Simulation summary

r2SCAN+rVV10 gives an unsupported 5-cation-layer (111) slab cleaved from ferroelectric o-Hf$_{0.5}$Zr$_{0.5}$O$_{2}$ (Pca21) (polar axis along c, alternating Hf/Zr layers, 4 extra O per 45 Å² on each face, bound as peroxide) (remark: not checked against measurements; includes the effect of the field from its faces' net charge) a half the slab's total excess 2D stress along the 7.14 Å lattice vector (tensile positive) of -1.03 N/m, a half the slab's total excess 2D stress perpendicular to the 7.14 Å lattice vector (tensile positive) of -0.70 N/m and a magnitude of the excess shear stress per face along the 7.14 Å cell edge of 0.80 N/m.
r2SCAN+rVV10 predicts that a parallel bilayer of GaSe sliding from AbbA BccB to AbbA CaaC stacking (at +4% biaxial strain, sites lettered from the bottom, anions in capitals) (remark: not checked against measurements; the shear stress is rough) has a peak shear stress between the layers of 294 MPa.
HSE06 on r2SCAN geometries gives a Ga atom (bonded to 4 O at 1.83 to 1.91 Å) in amorphous InGaO_x (In/Ga = 1/1) (defect-free, melt-quenched sample 5) (remark: such values missed their lab check; a learned potential made the glass) a gallium-71 quadrupolar coupling C_Q of 15.6 MHz.
RPBE//rev-vdW-DF2 gives the overall reaction 5 Ti(C$_{6}$H$_{6}$)$_{2}$(g) + 6 SiH$_{3}$Cl(g) → Ti$_{5}$Si$_{3}$(s) + 10 C$_{6}$H$_{6}$(g) + 3 SiH$_{2}$Cl$_{2}$(g) + 6 H$_{2}$(g) (remark: this method missed its lab check, putting depositions too far uphill) a reaction energy from total electronic energies of -8.46 eV, a reaction free energy ΔG(T = 200 °C, p$_{i}$ = 1 bar for each gas) of -13.10 eV, a reaction free energy ΔG(T = 300 °C, p$_{i}$ = 1 bar for each gas) of -14.05 eV and a reaction free energy ΔG(T = 400 °C, p$_{i}$ = 1 bar for each gas) of -15.00 eV.
ωB97X-D3(BJ) predicts that the gas-phase protolysis MoCp2Cl2 + N2H4 → Mo(NH2NH)Cp2Cl + HCl has a bond length r(Mo–Cl) (reactant 1, reacting bond) of 2.44 Å, a Mayer bond order (MBO) of the reactive Mo–Cl bond in the first reactant of 0.91, a Hirshfeld stockholder charge of the first reactant's molybdenum atom of 0.50 e, a second reactant's reacting H–N bond length of 1.02 Å and a MBO of the reacting H–N bond in reactant 2 of 0.99.
rev-vdW-DF2 predicts that a vacancy of Mo beside O on Se's site in free-standing monolayer 2H-MoSe2 (remark: such values missed their lab check) has an E(+1/0) - E$_{VBM}$ of 0.01 eV, an E$_{CBM}$ - E(+1/0) of 1.49 eV, a CTL (+1/0) w.r.t. vacuum of -5.53 eV, an E(0/−1) - E$_{VBM}$ of 0.78 eV, an E$_{CBM}$ - E(0/−1) of 0.71 eV and a CTL (0/-1) w.r.t. vacuum of -4.75 eV.
r2SCAN+rVV10 on rescaled r2SCAN geometries gives the V_Ni–I complex in orthorhombic NiSi (nickel monosilicide) (Pnma, #62) (I coordinated by 5 Ni and 4 Si, one Si displaced from its site onto the Ni sublattice, vacancy formation energy included, I referenced to I2 gas and removed Ni to elemental Ni) (remark: not checked against measurements) a dissolution energy neglecting zero-point vibrations of 6.56 eV and a ΔE$_{sol}$ (with r2SCAN ZPE correction) of 6.59 eV.
optB88-vdW//rev-vdW-DF2 predicts that the reaction Rh(hfac)(CO)2* → Rh(CF3C(O)CC(CF3)O)(CO)2* + H* on Rh(211) precovered with 5.6 O per nm² (1.78 nm² cell, hfac: hexafluoroacetylacetonate) (remark: the same calculation in rev-vdW-DF2 missed its lab check on clean surfaces' barriers; it binds differently on the clean surface) has a change in apparent activation energy relative to the clean surface, both measured from the gas phase of 1.90 eV.
r2SCAN ΔSCF on r2SCAN+rVV10 geometries gives a C atom (in CH3; bonded to 3 H, and to Al of the surface) of reacted GaMe3 (split into C2H6Ga (on Al and F) and CH3 (on Al)) on AlN(0001) with a 3:4 ratio of adsorbed F to top-layer Al (coverage 1.00 × 10¹⁴ cm⁻²) (remark: not checked against measurements; the slab has an unscreened polarization field; other products may be lower) a C 1s core-level shift relative to C bonded to 3 H and Ga in gas-phase GaMe3 of -1.08 eV, an initial-state C 1s core-level binding-energy shift (reference: C bonded to 3 H and Ga in gaseous GaMe3) of 0.09 eV and a final-state (screening) contribution to the C 1s core-level shift relative to C bonded to 3 H and Ga in gaseous GaMe3 of -1.17 eV.
HSE predicts that near-interfacial oxygen vacancy in the Al$_{2}$SiO$_{5}$/GaN(0001) system (1.1 Å into the amorphous Al2SiO5 from interface 2, the N face, (000-1), of GaN against Al2SiO5, total charge 0, reaction: among the atoms of the O vacancy + H2, a step that breaks Al-Si and H-H and forms Al-H, Al-H, Al-H, O-Si and Si-H) (remark: one path at one site in one model; a more direct path may be much lower; not checked against measurements) has an apparent reaction barrier measured from the isolated neutral site and gaseous H$_{2}$ of 2.12 eV.
CCSD(T)//ωB97X-D3(BJ) gives the gas-phase dissociative electron attachment e⁻ + Ge(allyl)Cl3 → Ge(allyl)Cl2 + Cl⁻ (remark: not checked against measurements) a 0 K thermochemical threshold energy of 0.48 eV.
HSE gives a S–O defect pair (S$_{Si}$–O$_{i}$) in Si (silicon) (total magnetization (μB): 0 for q = +2, 1 for q = +1) an E(+2/+1) - E$_{VBM}$ of 0.48 eV and an E$_{CBM}$ - E(+2/+1) of 0.66 eV.
PBEsol on HSE06 geometries gives vanadium at the Si position paired with the H interstitial in 4H-silicon carbide (P6$_{3}$mc, #186) (4H polytype, charge +1, spin 1/2, on the quasi-cubic site of Si, about C1 symmetry, nucleus: Si with 4 C at 1.85 to 1.95 Å and 1 V at 2.62 Å, 2.62 Å from the atom with the most spin) a ∫(ρ↑ − ρ↓) dV over the atom's Voronoi cell of 0.025 electrons.
r2SCAN ΔSCF on r2SCAN+rVV10 geometries predicts that a surface Si atom (bonded to 4 O, and to N of the adsorbate; 1.2 Å below the adsorbate-free surface's top heavy atom) beside the adsorbed product of the step O-AlMe2* + N2H4 → O-AlMe(NHNH2)* + CH4 (earlier: AlMe3 monomer binds at O-H and loses Me as CH4) on α-cristobalite SiO2(101) with 4.9 single silanols per nm² (coverage 0.61 per nm²) (remark: its lab check passed, but had no case like this; the product may have lower forms) has a Si 2p3/2 core ionization energy (relative to the vacuum level of the surface with no adsorbate, calibrated using one experimental peak) of 109.10 eV, a Si 2p3/2 chemical shift referenced to the substrate's own Si 2p3/2 line of 0.45 eV, an initial-state Si 2p3/2 chemical shift referenced to the substrate signal of 0.66 eV and a Si 2p3/2 XPS shift due to final-state effects, measured from the substrate's own peak of -0.21 eV.
PBE0-D4//rev-vdW-DF2 predicts that the sublimation 1/4 Li4(C4F9O)4(s) → LiC4F9O(g) (C4F9O has SMILES [O-]C(C(F)(F)F)(C(F)(F)F)C(F)(F)F) (molecular crystal, space group P21/c, 4 formula units per primitive cell) (remark: the same calculation in rev-vdW-DF2 missed its lab check on differences between like compounds; the molecule's bonding changes as it leaves the crystal) has a sublimation energy excluding zero-point and thermal contributions of 187.6 kJ mol⁻¹ and an estimated sublimation enthalpy ΔH$_{sub}$ at 298 K (static ΔE$_{sub}$ − 2RT) of 182.7 kJ mol⁻¹.
PW6B95-D3(BJ)//ωB97X-D3(BJ) (ωB97X-V for some structures) predicts that the vapor-phase conversion of WH$_{3}$(O)F and SiH$_{4}$ into WH$_{4}$(O) and SiH$_{3}$F by exchange of ligands (remark: not checked against measurements; the saddle lies below the separated products) has an enthalpic barrier at 298 K from infinitely separated reactants along the singlet reaction path of 47.0 kJ mol⁻¹.
harmonic transition-state theory on r2SCAN+rVV10//rev-vdW-DF2 gives the decomposition of CoCl$_{2}$* to CoCl* + Cl* over silicon-terminated CoSi$_{2}$(111) with preadsorbed iodine (6.3 atoms/nm²) (surface cell area 1.12 nm²) (remark: the same calculation in rev-vdW-DF2 missed its lab check on clean surfaces' barriers; the layer rearranges into a lower form than its reference; the layer has a lower arrangement that the search missed; the saddle has no imaginary mode on a rigid slab; counts from the reactant's rearranged layer; the top may be too high, as its layer is in a higher form than the reactant's) a log10 of the forward rate coefficient in s⁻¹ at 200 °C of 2.4, a log10 of the forward rate coefficient in s⁻¹ at 300 °C of 4.3 and a log10 of the forward rate coefficient in s⁻¹ at 400 °C of 5.6.
DD-PBE0 on HSE06 geometries predicts that C on O's site next to Cl on O's site in monoclinic ZrO2 (P21/c) (charge -2, spin 1/2, on the O site with 4 Zr at a mean 2.21 Å and the O site with 3 Zr at a mean 2.09 Å, about C1 symmetry, nucleus: Zr with 6 O at 2.11 to 2.28 Å and 1 Cl at 2.41 Å, with the most spin) (remark: hardly checked against measurements for such a metal; much of the isotropic part may be the PAW potential's error; the isotropic part is numerically unsure by about 3 MHz; the orbital term is left out, and may be large; the isotropic part lacks core polarization) has a ⁹¹Zr Fermi contact term A$_{iso}$ of 61.6 MHz.
DD-PBE0 on HSE06 geometries predicts that an As–Fe defect pair (As$_{N}$–Fe$_{Ga}$) in GaN (gallium nitride) (charge +1, spin 2, about C3v symmetry, nucleus: Ga with 4 N at 1.94 to 2.00 Å, 4.66 Å from the atom with the most spin) (remark: may be spin-contaminated; the isotropic part lacks core polarization) has an isotropic hyperfine parameter a(⁶⁹Ga) of 1.60 MHz and a Ga-69 dipolar hyperfine constant A$_{dip}$ (A∥ = A$_{iso}$ + 2A_dip) of 0.54 MHz.
ωB97X-D3(BJ) predicts that the transition state of the oxygen-transfer reaction RuH$_{2}$(PF$_{3}$)$_{3}$ + N$_{2}$O → RuH$_{2}$(O)(PF$_{3}$)$_{3}$ + N$_{2}$ in the gas phase (step 1 of 2 on the triplet surface) has an unsigned imaginary frequency ν$_{i}$ of 197 1/cm, a Ru–N distance for the extra bond between the two reactants of 2.42 Å, a MBO of the extra Ru–N bond between the two reactants of 0.38, a Hirshfeld fragment charge (first reactant) of 0.36 e and a summed atomic spin populations Σρ_spin of the reactant 1 fragment of 0.95.
r²SCAN predicts that migration of the Cu interstitial in rutile germanium dioxide (path: the lowest for long-range travel along one line, charge +1) (remark: a rival form or path lies close; not checked against measurements) has an E$_{m}$(ΔV/V$_{0}$ = -1.5%, hydrostatic strain) of 0.111 eV, an E$_{m}$(ΔV/V$_{0}$ = +1.5%, hydrostatic strain) of 0.081 eV, a hopping barrier for (001) biaxial strain of -2% of 0.179 eV, a hopping barrier for (001) biaxial strain of +2% of 0.030 eV, an activation energy for migration in the most favorable orientation, uniaxially stressed along [100] to -1% strain of 0.106 eV and an activation energy for migration in the most favorable orientation, uniaxially stressed along [100] to +1% strain of 0.088 eV.
GGA-PBEsol predicts that the band of the O-H stretch of weakly hydrogen-bonded OH bonded to two Hf (one mode per cell) at the reacting site before the step O-H* + O-MoO2Cl* → (O)2MoO2* + HCl (earlier: MoO2Cl2 binds at O-H and loses Cl as HCl) on hydroxylated monoclinic HfO2(001), with 7.6 bridging OH per nm² (1.1 nm² cell) (remark: not checked against measurements; rough, from few k-points) has a total in-plane IR intensity per cell (both components added) of 290 km/mol.
r²SCAN predicts that cubic GaSb (gallium antimonide) (F$\bar{4}$3m, #216) (stretched along [111] with all other stress components relaxed to a constant 4 GPa hydrostatic pressure, stress and strain in excess of their hydrostatic values) has a dilatation at 15% applied strain in tension of 9.6 %, a dilatation at 17.5% applied strain in tension of 11.4 %, a dilatation at 20% applied strain in tension of 13.2 %, a dilatation at 22.5% applied strain in tension of 15.1 % and a dilatation at 25% applied strain in tension of 16.6 %.
r²SCAN gives Si substituting for Ru at the coincidence interface of RuAl(110) with Ti(0001) (most stable site, one solute atom per 1.26 nm², matched at 10:18 surface cells, rotated by 5.3°, Ti strained by -2.2% and -4.2%) (remark: an idealized interface, with no sites tried inside the Ti) a r$_{min}$(Si–Ru) measured from the solute of 2.55 Å, a r$_{min}$(Si–Al) measured from the solute of 2.56 Å, a Bader charge on the Si solute atom of -0.85 e and a Voronoi cell volume of the Si solute of 14.0 Å^3.
rev-vdW-DF2 predicts that the reaction Ir(CH2CHCH2)3* → Ir(CH2CHCH2)2(CH2CHCH)* + H* on Ir(111) precovered with 7.4 O per nm² (1.61 nm² cell) (remark: this method missed its lab check on clean surfaces' barriers; the barrier may be too low, as DFT didn't follow the whole path; any barrier to entering the layer is left out) has a saddle-point energy with respect to the gaseous reactant of -0.41 eV.
HSE06 (relaxed in HSE06) gives interstitial H in amorphous In-Ga-Sn-Zn oxide (In:Ga:Sn:Zn = 2:1:1:2) (remark: a learned potential made the glass; probably too shallow; leaves out levels buried in the valence band) a standard deviation across sites of the occupied Kohn–Sham hydrogen level, in the -1 charge state of 0.18 eV.
binary-encounter-Bethe (BEB) theory on G0W0 levels//ωB97X-D3(BJ) gives gaseous GaCl3(C2H4) (name: trichloro(ethylene)gallium) (remark: this method missed its lab check) a maximum total EI cross section of 17.9 Å².
ωB97X-D3(BJ) predicts that the post-reaction complex of the gas-phase ligand exchange InF$_{3}$ + Al(N(CH$_{3}$)$_{2}$)3 → In(N(CH$_{3}$)$_{2}$)F$_{2}$ + Al(N(CH$_{3}$)$_{2}$)2F (spin singlet) has a S$_{rel}$ (298 K, 1 bar, separated reactants as zero) of -186.4 J/(mol K), an In–N distance for the extra bond between the two reactants of 2.16 Å, a MBO of the extra In–N bond between the two reactants of 0.54 and a Hirshfeld fragment charge (first reactant) of -0.33 e.
r2SCAN ΔSCF on r2SCAN+rVV10 geometries gives a Si atom (in Cl5Si2; bonded to 2 Cl and Si, and to 2 O of the surface) of the adsorbed product of the step O-H* + Si2Cl6 → O-Si(SiCl3)Cl2* + HCl (SiCl3 = trichlorosilyl) on hydroxylated bixbyite In$_{2}$O$_{3}$(111) substrate with 3.4 × 10¹⁴ bridging OH groups/cm² (coverage 0.56 × 10¹⁴ cm⁻²) (remark: not checked against measurements; the product may have lower forms) a Si 2p3/2 binding energy shift relative to Si bonded to 3 Cl and Si in gas-phase Si$_{2}$Cl$_{6}$ of -2.56 eV, an initial-state contribution to the Si 2p3/2 core-level shift relative to Si bonded to 3 Cl and Si in gas-phase Si$_{2}$Cl$_{6}$ of -1.51 eV and a final-state contribution to the Si 2p3/2 core-level shift relative to Si bonded to 3 Cl and Si in gas-phase Si$_{2}$Cl$_{6}$ of -1.05 eV.
r2SCAN-D4//ωB97X-D3(BJ) gives the gas-phase ligand exchange Ir(acac)3 + AlH3 → IrH(acac)2 + AlH2(acac) (acac: acetylacetonate) (remark: not checked against measurements) an enthalpy of reaction at 298 K of -178.6 kJ mol⁻¹.
transition-state theory on r2SCAN+rVV10 predicts that the reaction Si-O + NH3 → Si-NH2 + H-O of one molecule with one Si-O bond in amorphous SiOₓ with x = 1.5 (modelled as Si44O66) (at one 1.63 Å bond picked as typical, with the attacked Si bonded to 4 O, and the leaving O to 2 Si at an angle of 156° to the bond) (remark: not checked against measurements; the glass is a bond-switching model; no tunnelling or back reaction) has a lg A at 25 °C (prefactor A in s⁻¹, incl. ZPVE contribution) of 12.3, a common logarithm of the rate constant in s⁻¹ at T = 400 °C, given a molecule neighboring the bond of -3.7, a log10 of the reaction rate per bond in s⁻¹ at 400 °C, in equilibrium with the gas at 1 bar of -8.4, a lg A at 400 °C (prefactor A in s⁻¹, incl. ZPVE contribution) of 11.7, a common logarithm of the rate constant in s⁻¹ at T = 900 °C, given a molecule neighboring the bond of 2.6 and a log10 of the reaction rate per bond in s⁻¹ at 900 °C, in equilibrium with the gas at 1 bar of -2.8.
GGA-PBEsol gives Mo diffusion along the Σ7 (21-30)[0001] symmetric tilt grain boundary in hcp Ru (remark: the same calculation in r2SCAN missed its lab check) an E$_{m}$(Mo_Ru–V_Ru) along [0001] of 1.65 eV and an E$_{m}$(Mo_Ru–V_Ru) along [4$\bar{5}$10] of 2.69 eV.